Crystal, Method, Remark, Result
CH₃CH₂OH(a) → CH₃CH₂O(a) + H(a) on the Ru(0001) facet, r2SCAN+rVV10//rev-vdW-DF2, the same calculation in rev-vdW-DF2 missed its lab check, "E_a from the adsorbed reactant 0.77 eV; E_a,app (from the gas-phase reactant) -0.25 eV"
reaction MoO(Cp)* → Mo(Cp)* + O* on Mo(111), rev-vdW-DF2, this method missed its lab check, E_a from the adsorbed reactant 0.65 eV